Computed values

InGaZnO4 with an amorphous structure, O atom (neighbours Zn at 1.95 Å (which has 4 O), In at 2.07 Å (5 O), In at 2.12 Å (6 O); 2.51 Å from the defect) at interstitial H (charge -1; as H on metal; nearest metals Zn at 1.7 Å, Zn at 1.8 Å, In at 2.2 Å, Zn at 2.5 Å and In at 3.2 Å) by r2SCAN meta-GGA (remark: such values missed their lab check; a learned potential made the glass; usually not the lowest form at this charge) → nuclear quadrupole coupling constant C_Q of ¹⁷O 5.13 MHz, quadrupolar asymmetry 0.51